* Nb3CoNi2Si3 (P3m1): MACE-MPA-0 (machine-learned potential) volume 15 A^3/atom